L21 Ni2TiGa, r2SCAN structure; r²SCAN + spin-orbit coupling + Boltzmann transport with a constant mean free path (remark: the same calculation in r2SCAN missed its lab check; the lattice has imaginary phonons at 295 K in one or more functionals; the mean Hall coefficient's sign depends on the scattering that is assumed); low-field ordinary Hall constant at 295 K (positive if hole-like) -0.156 ×10⁻¹⁰ m³/C
orthorhombic ScIrGe (space group Pnma, no. 62), r2SCAN structure, axes b < a < c; LAK + Boltzmann transport with a constant mean free path (remark: the same calculation in r2SCAN missed its lab check; the mean Hall coefficient's sign depends on the scattering that is assumed); ordinary RH at 295 K (H ∥ a, low-field limit, negative if electron-like) 16.4 ×10⁻¹⁰ m³/C; weak-field ordinary Hall coefficient at 295 K with the magnetic field along the b axis 0.050 ×10⁻¹⁰ m³/C; ordinary Hall coefficient R0 in the low-field limit (T = 295 K, H ∥ c, negative for electrons) -26.7 ×10⁻¹⁰ m³/C; direction-averaged ordinary low-field Hall coefficient RH at 295 K (negative for electrons) -3.40 ×10⁻¹⁰ m³/C
orthorhombic Ir2Si (space group Pnma, no. 62), r2SCAN structure, axes b < a < c; PBEsol + Boltzmann transport with a constant mean free path (remark: the same calculation in r2SCAN missed its lab check; a component's sign depends on the scattering that is assumed); ordinary RH at 295 K (H ∥ a, low-field limit, negative if electron-like) 1.54 ×10⁻¹⁰ m³/C; weak-field ordinary Hall coefficient at 295 K with the magnetic field along the b axis 0.012 ×10⁻¹⁰ m³/C; ordinary Hall coefficient R0 in the low-field limit (T = 295 K, H ∥ c, negative for electrons) -1.10 ×10⁻¹⁰ m³/C; direction-averaged ordinary low-field Hall coefficient RH at 295 K (negative for electrons) 0.150 ×10⁻¹⁰ m³/C
hexagonal BaTiS3 (space group P63/mmc), r2SCAN structure; LAK + Boltzmann transport with a constant relaxation time (remark: the same calculation in r2SCAN missed its lab check on Hall coefficients for a constant mean free path; its Fermi surface is small, so slight doping could change this greatly; it has a gap, or nearly one, in some functional, so may be no metal; a component's sign depends on the scattering that is assumed; may not be converged); ordinary RH at 295 K (H ∥ a, low-field limit, negative if electron-like) -1320 ×10⁻¹⁰ m³/C; ordinary Hall coefficient R0 in the low-field limit (T = 295 K, H ∥ c, negative for electrons) -1080 ×10⁻¹⁰ m³/C; direction-averaged ordinary low-field Hall coefficient RH at 295 K (negative for electrons) -1240 ×10⁻¹⁰ m³/C
L21 Cu2HfAl, r2SCAN structure; HSE06 + Boltzmann transport with a constant mean free path (remark: the same calculation in r2SCAN missed its lab check); low-field ordinary Hall constant at 295 K (positive if hole-like) -2.06 ×10⁻¹⁰ m³/C
monoclinic Ba3Cd2Sb4 (space group C2/m, no. 12), r2SCAN structure, axes b < c < a; r²SCAN + Boltzmann transport with a constant relaxation time (remark: this method missed its lab check on Hall coefficients for a constant mean free path; without dispersion, so weakly bound layers or chains may lie too far apart; its Fermi surface is small, so slight doping could change this greatly; so anisotropic that a polycrystal's value can lie far from the mean); direction-averaged ordinary low-field Hall coefficient RH at 295 K (negative for electrons) 87.8 ×10⁻¹⁰ m³/C
Os3Sn7 (space group Im-3m), r2SCAN structure; HSE06 + Boltzmann transport with a constant mean free path (remark: the same calculation in r2SCAN missed its lab check); low-field ordinary Hall constant at 295 K (positive if hole-like) 8.90 ×10⁻¹⁰ m³/C
Au2ScAl (space group Fm-3m), r2SCAN structure; r²SCAN + Boltzmann transport with a constant relaxation time (remark: this method missed its lab check on Hall coefficients for a constant mean free path); low-field ordinary Hall constant at 295 K (positive if hole-like) 0.056 ×10⁻¹⁰ m³/C
tetragonal MoGe2, r2SCAN structure; LAK + Boltzmann transport with a constant mean free path (remark: the same calculation in r2SCAN missed its lab check; the mean Hall coefficient's sign depends on the scattering that is assumed); ordinary RH at 295 K (H ∥ a, low-field limit, negative if electron-like) -20.9 ×10⁻¹⁰ m³/C; ordinary Hall coefficient R0 in the low-field limit (T = 295 K, H ∥ c, negative for electrons) 58.9 ×10⁻¹⁰ m³/C; direction-averaged ordinary low-field Hall coefficient RH at 295 K (negative for electrons) 5.73 ×10⁻¹⁰ m³/C
monoclinic Rh2Ga9 (space group Pc, no. 7), r2SCAN structure, axes b < a < c; HSE06 + Boltzmann transport with a constant relaxation time (remark: the same calculation in r2SCAN missed its lab check on Hall coefficients for a constant mean free path); direction-averaged ordinary low-field Hall coefficient RH at 295 K (negative for electrons) -1.68 ×10⁻¹⁰ m³/C
cubic TiBe (space group Pm-3m, no. 221), r2SCAN structure; r²SCAN + Boltzmann transport with a constant mean free path (remark: this method missed its lab check); low-field ordinary Hall constant at 295 K (positive if hole-like) 14.4 ×10⁻¹⁰ m³/C
orthorhombic CaPtP (space group Pmc21, no. 26), r2SCAN structure, axes a < c < b; PBEsol + Boltzmann transport with a constant mean free path (remark: the same calculation in r2SCAN missed its lab check; it has a gap, or nearly one, in some functional, so may be no metal; a component's sign depends on the scattering that is assumed; so anisotropic that a polycrystal's value can lie far from the mean); ordinary RH at 295 K (H ∥ a, low-field limit, negative if electron-like) 48.4 ×10⁻¹⁰ m³/C; weak-field ordinary Hall coefficient at 295 K with the magnetic field along the b axis 31.6 ×10⁻¹⁰ m³/C; ordinary Hall coefficient R0 in the low-field limit (T = 295 K, H ∥ c, negative for electrons) -46.0 ×10⁻¹⁰ m³/C; direction-averaged ordinary low-field Hall coefficient RH at 295 K (negative for electrons) 11.4 ×10⁻¹⁰ m³/C
cubic AgAuZn2 (space group Fm-3m, no. 225), r2SCAN structure; r²SCAN + spin-orbit coupling + Boltzmann transport with a constant relaxation time (remark: the same calculation in r2SCAN missed its lab check on Hall coefficients for a constant mean free path); low-field ordinary Hall constant at 295 K (positive if hole-like) 0.418 ×10⁻¹⁰ m³/C
hcp Mg (space group P63/mmc, no. 194), r2SCAN structure; r²SCAN + Boltzmann transport with a constant relaxation time (remark: this method missed its lab check on Hall coefficients for a constant mean free path; a component's sign depends on the scattering that is assumed); ordinary RH at 295 K (H ∥ a, low-field limit, negative if electron-like) 0.033 ×10⁻¹⁰ m³/C; ordinary Hall coefficient R0 in the low-field limit (T = 295 K, H ∥ c, negative for electrons) -0.021 ×10⁻¹⁰ m³/C; direction-averaged ordinary low-field Hall coefficient RH at 295 K (negative for electrons) 0.015 ×10⁻¹⁰ m³/C
hexagonal Mg5Hg3 (space group P63/mcm, no. 193), r2SCAN structure; PBEsol + Boltzmann transport with a constant mean free path (remark: the same calculation in r2SCAN missed its lab check); ordinary RH at 295 K (H ∥ a, low-field limit, negative if electron-like) 4.60 ×10⁻¹⁰ m³/C; ordinary Hall coefficient R0 in the low-field limit (T = 295 K, H ∥ c, negative for electrons) 2.14 ×10⁻¹⁰ m³/C; direction-averaged ordinary low-field Hall coefficient RH at 295 K (negative for electrons) 3.78 ×10⁻¹⁰ m³/C
monoclinic Ca2Pt2In (space group C2/c, no. 15), r2SCAN structure, axes b < c < a; PBEsol + Boltzmann transport with a constant relaxation time (remark: the same calculation in r2SCAN missed its lab check on Hall coefficients for a constant mean free path; the mean Hall coefficient's sign depends on the scattering that is assumed); direction-averaged ordinary low-field Hall coefficient RH at 295 K (negative for electrons) -3.65 ×10⁻¹⁰ m³/C